Calculated properties

cesium rubidium palladium carbide CsRbPdC$_{2}$ [P3m1, no. 156]
functional: MACE-MPA-0 (machine-learned potential)
lowest optical phonon at the zone centre (negative if imaginary): 20.94 cm⁻¹

Ni$_{3}$Ag$_{2}$Cu$_{2}$ intermetallic [C2/m, no. 12]
functional: MACE-MPA-0 (machine-learned potential)
lowest optical phonon at the zone centre (negative if imaginary): 74.35 cm⁻¹